DFT results

We ran r2SCAN+U on Zn$_2$Fe$_3$RhO$_8$ (R$\bar{3}$m, no. 166) and found that its Pugh's ductility index (B/G) is 2.81, its speed of longitudinal sound waves is 6.92 km/s, its sound velocity v$_T$ (shear mode) is 3.40 km/s, its average sound velocity is 3.82 km/s, its Debye characteristic temperature is 514 K and its minimum lattice thermal conductivity is 1.6 W m⁻¹ K⁻¹.
We ran r²SCAN on BaLaCuS$_3$ (Pnma, no. 62) and found that its Pugh's ductility index (B/G) is 1.88, its speed of longitudinal sound waves is 4.70 km/s, its sound velocity v$_T$ (shear mode) is 2.62 km/s, its average sound velocity is 2.92 km/s, its Debye characteristic temperature is 302 K and its minimum lattice thermal conductivity is 0.67 W m⁻¹ K⁻¹.
When Co$_4$IrGa$_5$ (P4/mmm, no. 123) is calculated with r²SCAN (remark: metallic, and in good metals electrons carry most of the heat), the Pugh's ductility index (B/G) is 2.07, the speed of longitudinal sound waves is 5.51 km/s, the sound velocity v$_T$ (shear mode) is 2.99 km/s, the average sound velocity is 3.33 km/s, the Debye characteristic temperature is 432 K and the minimum lattice thermal conductivity is 1.2 W m⁻¹ K⁻¹.
We ran r²SCAN on parakeldyshite (Na$_2$ZrSi$_2$O$_7$) and found that its Pugh's ductility index (B/G) is 1.54, its speed of longitudinal sound waves is 5.70 km/s, its sound velocity v$_T$ (shear mode) is 3.37 km/s, its average sound velocity is 3.73 km/s, its Debye characteristic temperature is 480 K and its minimum lattice thermal conductivity is 1.3 W m⁻¹ K⁻¹.
When VP$_2$O$_7$ (P2$_1$, no. 4) is calculated with r2SCAN+U, the Pugh's ductility index (B/G) is 1.69, the speed of longitudinal sound waves is 6.53 km/s, the sound velocity v$_T$ (shear mode) is 3.75 km/s, the average sound velocity is 4.17 km/s, the Debye characteristic temperature is 533 K and the minimum lattice thermal conductivity is 1.4 W m⁻¹ K⁻¹.
We ran r²SCAN on Ba$_3$La$_2$(CO$_3$)$_5$F$_2$ (C2/m, no. 12) and found that its Pugh's ductility index (B/G) is 2.19, its speed of longitudinal sound waves is 4.99 km/s, its sound velocity v$_T$ (shear mode) is 2.66 km/s, its average sound velocity is 2.97 km/s, its Debye characteristic temperature is 372 K and its minimum lattice thermal conductivity is 1.0 W m⁻¹ K⁻¹.
When Ta$_4$Nb$_3$Sn (P4/mmm, no. 123) is calculated with r²SCAN (remark: metallic, and in good metals electrons carry most of the heat), the Pugh's ductility index (B/G) is 3.05, the speed of longitudinal sound waves is 4.54 km/s, the sound velocity v$_T$ (shear mode) is 2.17 km/s, the average sound velocity is 2.44 km/s, the Debye characteristic temperature is 275 K and the minimum lattice thermal conductivity is 0.71 W m⁻¹ K⁻¹.
We ran r²SCAN on GdCu$_2$O$_4$ (C2/c, no. 15) and found that its Pugh's ductility index (B/G) is 2.59, its speed of longitudinal sound waves is 5.91 km/s, its sound velocity v$_T$ (shear mode) is 2.98 km/s, its average sound velocity is 3.35 km/s, its Debye characteristic temperature is 446 K and its minimum lattice thermal conductivity is 1.3 W m⁻¹ K⁻¹.
When La$_3$TaO$_7$ (Cmmm, no. 65) is calculated with r²SCAN, the Pugh's ductility index (B/G) is 1.99, the speed of longitudinal sound waves is 5.97 km/s, the sound velocity v$_T$ (shear mode) is 3.27 km/s, the average sound velocity is 3.65 km/s, the Debye characteristic temperature is 437 K and the minimum lattice thermal conductivity is 1.1 W m⁻¹ K⁻¹.
When HgC$_4$N$_2$H$_4$Cl$_2$ (C2/m, no. 12) is calculated with r2SCAN+rVV10, the Pugh's ductility index (B/G) is 2.84, the speed of longitudinal sound waves is 3.00 km/s, the sound velocity v$_T$ (shear mode) is 1.47 km/s, the average sound velocity is 1.65 km/s, the Debye characteristic temperature is 210 K and the minimum lattice thermal conductivity is 0.60 W m⁻¹ K⁻¹.
When C$_6$H$_{15}$BaO$_{13}$P$_3$ (P$\bar{1}$, no. 2) is calculated with r2SCAN+rVV10, the Pugh's ductility index (B/G) is 2.64, the speed of longitudinal sound waves is 4.33 km/s, the sound velocity v$_T$ (shear mode) is 2.17 km/s, the average sound velocity is 2.43 km/s, the Debye characteristic temperature is 337 K and the minimum lattice thermal conductivity is 1.0 W m⁻¹ K⁻¹.
When Mg2Cu2Zn (C2/c) is calculated with r²SCAN (remark: metallic, and in good metals electrons carry most of the heat), the Pugh's ductility index (B/G) is 2.27, the speed of longitudinal sound waves is 4.81 km/s, the sound velocity v$_T$ (shear mode) is 2.53 km/s, the average sound velocity is 2.83 km/s, the Debye characteristic temperature is 337 K and the minimum lattice thermal conductivity is 0.88 W m⁻¹ K⁻¹.
We ran r2SCAN+U on potassium manganese chloride (Pnma, no. 62) and found that its Pugh's ductility index (B/G) is 1.88, its speed of longitudinal sound waves is 3.95 km/s, its sound velocity v$_T$ (shear mode) is 2.20 km/s, its average sound velocity is 2.45 km/s, its Debye characteristic temperature is 251 K and its minimum lattice thermal conductivity is 0.55 W m⁻¹ K⁻¹.
We ran r²SCAN on BaAl$_4$As$_2$O$_{12}$ (I4/m, no. 87) and found that its Pugh's ductility index (B/G) is 2.19, its speed of longitudinal sound waves is 7.63 km/s, its sound velocity v$_T$ (shear mode) is 4.06 km/s, its average sound velocity is 4.54 km/s, its Debye characteristic temperature is 620 K and its minimum lattice thermal conductivity is 1.8 W m⁻¹ K⁻¹.
When Y$_4$C$_7$ (P2$_1$/c, no. 14) is calculated with r²SCAN, the Pugh's ductility index (B/G) is 1.79, the speed of longitudinal sound waves is 6.70 km/s, the sound velocity v$_T$ (shear mode) is 3.79 km/s, the average sound velocity is 4.21 km/s, the Debye characteristic temperature is 515 K and the minimum lattice thermal conductivity is 1.3 W m⁻¹ K⁻¹.
When Pa$_3$P$_4$ (I$\bar{4}$3d, no. 220) is calculated with r²SCAN (remark: metallic, and in good metals electrons carry most of the heat), the Pugh's ductility index (B/G) is 2.03, the speed of longitudinal sound waves is 4.82 km/s, the sound velocity v$_T$ (shear mode) is 2.63 km/s, the average sound velocity is 2.93 km/s, the Debye characteristic temperature is 319 K and the minimum lattice thermal conductivity is 0.75 W m⁻¹ K⁻¹.
When EuCu$_5$In (R$\bar{3}$m, no. 166) is calculated with r²SCAN (remark: metallic, and in good metals electrons carry most of the heat), the Pugh's ductility index (B/G) is 2.53, the speed of longitudinal sound waves is 4.11 km/s, the sound velocity v$_T$ (shear mode) is 2.09 km/s, the average sound velocity is 2.35 km/s, the Debye characteristic temperature is 278 K and the minimum lattice thermal conductivity is 0.73 W m⁻¹ K⁻¹.
We ran r²SCAN on VPt$_7$Ge$_2$ (I4/mmm, no. 139) (remark: metallic, and in good metals electrons carry most of the heat) and found that its Pugh's ductility index (B/G) is 3.02, its speed of longitudinal sound waves is 4.34 km/s, its sound velocity v$_T$ (shear mode) is 2.08 km/s, its average sound velocity is 2.34 km/s, its Debye characteristic temperature is 277 K and its minimum lattice thermal conductivity is 0.75 W m⁻¹ K⁻¹.
We ran r²SCAN on Ce$_2$MgNi$_2$ (P4/mbm, no. 127) (remark: metallic, and in good metals electrons carry most of the heat) and found that its Pugh's ductility index (B/G) is 2.53, its speed of longitudinal sound waves is 3.88 km/s, its sound velocity v$_T$ (shear mode) is 1.97 km/s, its average sound velocity is 2.21 km/s, its Debye characteristic temperature is 241 K and its minimum lattice thermal conductivity is 0.58 W m⁻¹ K⁻¹.
We ran r2SCAN+rVV10 on MgHgTe2 (P3m1) and found that its Pugh's ductility index (B/G) is 3.23, its speed of longitudinal sound waves is 3.13 km/s, its sound velocity v$_T$ (shear mode) is 1.46 km/s, its average sound velocity is 1.65 km/s, its Debye characteristic temperature is 151 K and its minimum lattice thermal conductivity is 0.32 W m⁻¹ K⁻¹.
We ran r²SCAN on TiTa$_5$C$_4$ (C2/m, no. 12) (remark: metallic, and in good metals electrons carry most of the heat) and found that its Pugh's ductility index (B/G) is 1.95, its speed of longitudinal sound waves is 5.82 km/s, its sound velocity v$_T$ (shear mode) is 3.21 km/s, its average sound velocity is 3.58 km/s, its Debye characteristic temperature is 458 K and its minimum lattice thermal conductivity is 1.3 W m⁻¹ K⁻¹.
We ran r²SCAN on TaPt$_5$Cu$_2$ (I4/mmm, no. 139) (remark: metallic, and in good metals electrons carry most of the heat) and found that its Pugh's ductility index (B/G) is 2.69, its speed of longitudinal sound waves is 4.43 km/s, its sound velocity v$_T$ (shear mode) is 2.21 km/s, its average sound velocity is 2.48 km/s, its Debye characteristic temperature is 302 K and its minimum lattice thermal conductivity is 0.83 W m⁻¹ K⁻¹.
We ran r2SCAN+rVV10 on AgCdSb (F$\bar{4}$3m, no. 216) (remark: metallic, and in good metals electrons carry most of the heat) and found that its Pugh's ductility index (B/G) is 6.25, its speed of longitudinal sound waves is 3.31 km/s, its sound velocity v$_T$ (shear mode) is 1.20 km/s, its average sound velocity is 1.37 km/s, its Debye characteristic temperature is 141 K and its minimum lattice thermal conductivity is 0.39 W m⁻¹ K⁻¹.
We ran r²SCAN on Zr$_2$ZnAs (P2$_1$/m, no. 11) (remark: metallic, and in good metals electrons carry most of the heat) and found that its Pugh's ductility index (B/G) is 1.68, its speed of longitudinal sound waves is 5.67 km/s, its sound velocity v$_T$ (shear mode) is 3.26 km/s, its average sound velocity is 3.62 km/s, its Debye characteristic temperature is 407 K and its minimum lattice thermal conductivity is 0.97 W m⁻¹ K⁻¹.
When Ba$_4$MnSn$_3$O$_{12}$ (Im$\bar{3}$m, no. 229) is calculated with r2SCAN+U, the Pugh's ductility index (B/G) is 1.50, the speed of longitudinal sound waves is 6.54 km/s, the sound velocity v$_T$ (shear mode) is 3.88 km/s, the average sound velocity is 4.30 km/s, the Debye characteristic temperature is 537 K and the minimum lattice thermal conductivity is 1.4 W m⁻¹ K⁻¹.
When Ag$_2$Zn$_3$Al$_7$ (P2/m, no. 10) is calculated with r²SCAN (remark: metallic, and in good metals electrons carry most of the heat), the Pugh's ductility index (B/G) is 2.99, the speed of longitudinal sound waves is 4.81 km/s, the sound velocity v$_T$ (shear mode) is 2.31 km/s, the average sound velocity is 2.60 km/s, the Debye characteristic temperature is 303 K and the minimum lattice thermal conductivity is 0.80 W m⁻¹ K⁻¹.
When CaYMg$_2$Au$_4$ (P4/mmm, no. 123) is calculated with r²SCAN (remark: metallic, and in good metals electrons carry most of the heat), the Pugh's ductility index (B/G) is 5.01, the speed of longitudinal sound waves is 3.15 km/s, the sound velocity v$_T$ (shear mode) is 1.25 km/s, the average sound velocity is 1.42 km/s, the Debye characteristic temperature is 154 K and the minimum lattice thermal conductivity is 0.42 W m⁻¹ K⁻¹.
We ran r²SCAN on Rh4Pt3 (Imm2) (remark: metallic, and in good metals electrons carry most of the heat) and found that its Pugh's ductility index (B/G) is 2.24, its speed of longitudinal sound waves is 5.13 km/s, its sound velocity v$_T$ (shear mode) is 2.71 km/s, its average sound velocity is 3.03 km/s, its Debye characteristic temperature is 371 K and its minimum lattice thermal conductivity is 0.99 W m⁻¹ K⁻¹.
We ran r²SCAN on In$_4$B$_6$O$_{15}$ (R3, no. 146) and found that its Pugh's ductility index (B/G) is 1.99, its speed of longitudinal sound waves is 5.64 km/s, its sound velocity v$_T$ (shear mode) is 3.09 km/s, its average sound velocity is 3.44 km/s, its Debye characteristic temperature is 434 K and its minimum lattice thermal conductivity is 1.2 W m⁻¹ K⁻¹.
We ran r²SCAN on rhombohedral aluminum carbide and found that its Pugh's ductility index (B/G) is 1.38, its speed of longitudinal sound waves is 10.6 km/s, its sound velocity v$_T$ (shear mode) is 6.45 km/s, its average sound velocity is 7.13 km/s, its Debye characteristic temperature is 942 K and its minimum lattice thermal conductivity is 2.6 W m⁻¹ K⁻¹.
We ran r²SCAN on calcium pyrovanadate (C2/m, no. 12) and found that its Pugh's ductility index (B/G) is 2.50, its speed of longitudinal sound waves is 6.34 km/s, its sound velocity v$_T$ (shear mode) is 3.24 km/s, its average sound velocity is 3.63 km/s, its Debye characteristic temperature is 441 K and its minimum lattice thermal conductivity is 1.2 W m⁻¹ K⁻¹.
We ran r²SCAN on Ba$_9$In$_4$H (I4/m, no. 87) (remark: metallic, and in good metals electrons carry most of the heat) and found that its Pugh's ductility index (B/G) is 2.20, its speed of longitudinal sound waves is 2.52 km/s, its sound velocity v$_T$ (shear mode) is 1.34 km/s, its average sound velocity is 1.50 km/s, its Debye characteristic temperature is 128 K and its minimum lattice thermal conductivity is 0.24 W m⁻¹ K⁻¹.